Calculated properties

Q: What does r²SCAN+rVV10 give for the band of the rock of CH3 bonded to C (mixed with the C-C stretch of CH3 bonded to C; symmetric N-C stretch of CH2 bonded to C and N; the 3rd highest in wavenumber of 7 such; one mode per cell) at the reacting site after the step O-H* + Hf(NEt2)4 → O-Hf(NEt2)3* + HNEt2 on α-cristobalite SiO2(101) with 4.9 single silanols per nm² (1.6 nm² cell) (remark: the product may have lower forms)?
A: The assigned motion's contribution to the vibrational band is 23 %.

Task: estimate the r²SCAN+rVV10 result for the band of the bend of CH bonded to two C and Ru (mixed with the C-C stretch of CH bonded to two C and Ru; the highest in wavenumber of 6 such; 2 modes per cell) at the reacting site after the step RuCp2 → Ru(C5H5)* + C5H5* on Ir(111) (clean) (1.0 nm² cell) (remark: the product may have lower forms).
Answer: assigned motion's contribution to the vibrational band 61 %

Task: estimate the r²SCAN+rVV10 result for the band of the bend of NH bonded to two Si (mixed with the torsion of OH bonded to Si; the lower in wavenumber of 2 such; one mode per cell) at the reacting site before the step O-H* + SiMe3(NMe2) → O-SiMe3* + HNMe2 on β-phase Si3N4 (0001) surface with areal densities of 6.0 OH/nm² and 6.0 NH/nm² (1.5 nm² cell).
Answer: assigned motion's contribution to the vibrational band 73 %

Task: estimate the r²SCAN+rVV10 result for the band of the bend of CH bonded to two C and Ru (mixed with the C-C stretch of CH bonded to two C and Ru; the 4th highest in wavenumber of 6 such; 2 modes per cell) at the reacting site after the step RuCp2 → Ru(C5H5)* + C5H5* on Rh(111) (clean) (1.0 nm² cell) (remark: the product may have lower forms).
Answer: assigned motion's contribution to the vibrational band 55 %